Calculated properties

DFT-LDA gives NiAs-type MoN in P63/mmc (+2% uniaxial strain along [1-100]) a theoretical bandgap of 0.00 eV. When unstrained MoN (phase not stated) is measured, the band gap is 0 eV (a metal, no gap).

GGA-PBEsol predicts that Ga1 O3 Sc1 in R32 (on the lattice of InGaO3) has a theoretical bandgap of 3.39 eV.